Simulation summary

compound, space group, system, method, remark, E_form [eV]
Cd2Sn3ZnO6, No. 8, "neutral point defect Va_Cd (4-fold site), supercell size: 24 atoms, reference: pure elements", SevenNet-l3i5+D3(BJ) (machine-learned potential), -, 1.5
In3Ga5Sb8, No. 115, "neutral point defect Va_In (site 2 of 2), supercell size: 32 atoms, reference: pure elements", SevenNet-0 (machine-learned potential), -, 1.2
Zr8C3N4, No. 12, "neutral point defect C_N (site 2 of 3), supercell size: 30 atoms, reference: pure elements", HSE06, doubtful: it includes the strain energy of another functional's geometry, 1.3
CdZn2Te3, No. 20, "neutral point defect Va_Te (next to 2 Cd and 2 Zn), supercell size: 24 atoms, reference: pure elements", optB88-vdW, doubtful: it includes the strain energy of another functional's geometry, 2.2